DFT results

formula & system & theory & remark & result \\
\hline
hydrogen-covered Si(001)-(2×1) surface, apart from the reaction site, with one germanium atom directly underneath that site & reaction SiHCl3(g) → SiHCl2* + Cl* (dissociative adsorption) at the two atoms of one dimer (bare Si and bare Si), 2.36 nm² surface cell & transition-state theory on r2SCAN+rVV10 & this method missed its lab check on barriers & log10 of the rate of crossing the barrier in s⁻¹ (from the gas at 1 Torr, per free site, 400 °C) 1.7; log10 of the rate of crossing the barrier in s⁻¹ (from the gas at 1 Torr, per free site, 600 °C) 1.7; log10 of the rate of crossing the barrier in s⁻¹ (from the gas at 1 Torr, per free site, 800 °C) 1.7; log10 of the rate of crossing the barrier in s⁻¹ (from the gas at 1 Torr, per free site, 1000 °C) 1.7; log10 of the rate constant of crossing the barrier in s⁻¹ (from the adsorbed state, 400 °C) 10.5; log10 of the rate constant of crossing the barrier in s⁻¹ (from the adsorbed state, 600 °C) 10.8 \\
H-covered Si(110) & reaction SiCl4(g) + H* → SiCl3* + HCl(g) (exchange with a surface group; the two bonds swap partners) at a surface Si atom, 1.25 nm² cell & transition-state theory on ωB97M-V//r2SCAN+rVV10 with a CCSD(T) cluster correction & not checked against measurements; another reaction may be faster & log10 of the rate of crossing the barrier in s⁻¹ (from the gas at 1 Torr, per free site, 400 °C) -18.4; log10 of the rate of crossing the barrier in s⁻¹ (from the gas at 1 Torr, per free site, 600 °C) -13.5; log10 of the rate of crossing the barrier in s⁻¹ (from the gas at 1 Torr, per free site, 800 °C) -10.4; log10 of the rate of crossing the barrier in s⁻¹ (from the gas at 1 Torr, per free site, 1000 °C) -8.3; log10 of the rate constant of crossing the barrier in s⁻¹ (from the adsorbed state, 400 °C) -9.8; log10 of the rate constant of crossing the barrier in s⁻¹ (from the adsorbed state, 600 °C) -4.6 \\
α-cristobalite SiO2(101) with 4.9 single silanols per nm² & etch step (*O)3Si(OCH3) + H2O(g) → (*O)3Si(OH) + CH3OH(g) (H2O replacing OCH3), 1.63 nm² cell & transition-state theory on HSE06-D3(BJ)//r2SCAN+rVV10 & r2SCAN+rVV10 missed its lab check on barriers & log10 of the rate of crossing the barrier in s⁻¹ (from the gas at 1 Torr, per free site, 25 °C) -14.5; log10 of the rate of crossing the barrier in s⁻¹ (from the gas at 1 Torr, per free site, 250 °C) -7.6; log10 of the rate of crossing the barrier in s⁻¹ (from the gas at 1 Torr, per free site, 600 °C) -3.9; log10 of the rate constant of crossing the barrier in s⁻¹ (from the adsorbed state, 25 °C) -14.1; log10 of the rate constant of crossing the barrier in s⁻¹ (from the adsorbed state, 250 °C) -2.9; log10 of the rate constant of crossing the barrier in s⁻¹ (from the adsorbed state, 600 °C) 3.1 \\